Calculated properties

Calculations on PbLaO2Cl (space group Cmcm, no. 63) with HSE06 yield a calculated direct band gap of 4.61 eV.
With r2SCAN+U, we obtain for LiMnBO3 (space group P-1) a max. atomic moment of 4.14 μ_B, a saturation magnetic polarisation J_s of 0.00 T and a magnetic energy difference ΔE = E_other − E_FM (lowest-energy other order) of -6 meV per magnetic atom.
With r2SCAN+D4, we obtain for CuSe2Cl (space group P21/c, no. 14) a formation energy per atom of -0.37 eV/atom.
With r2SCAN, we obtain for Cs2NaCuCl6 (space group Fm-3m) a ρ of 3.43 g/cm3, a formation energy ΔE_cp relative to the most competing phases of 20 meV per atom and a cohesive energy of the solid of 3.00 eV/atom.
With r2SCAN, we obtain for Mg2AlSi2N5 (space group P21, no. 4) a formation energy per atom of -1.39 eV/atom.
With r2SCAN+rVV10, we obtain for K2TiV2O8 (space group P-3m1, no. 164) a formation energy per atom of -2.70 eV/atom.
Calculations on RbCrH4 (space group P4/mmm, no. 123) with r2SCAN yield a cell volume per atom of 12.6 Å³/atom.
With r2SCAN+rVV10, we obtain for NaCrTe (space group P4/nmm, no. 129) a cell volume per atom of 24.1 Å³/atom.
Calculations on La3Mn3Fe2O12 (space group P1, no. 1) with r2SCAN yield a formation energy per atom of -2.63 eV/atom.
With r2SCAN, we obtain for RaThO3 (space group Pnma, no. 62) a formation energy per atom of -3.56 eV/atom.
With HSE06, we obtain for Be4Cl3F5 (space group P1, no. 1) a calculated direct band gap of 8.02 eV.
With r2SCAN, we obtain for TaZnAl (space group Cmcm, no. 63) a shear modulus μ of 120 GPa and a modulus of elasticity in tension of 290 GPa.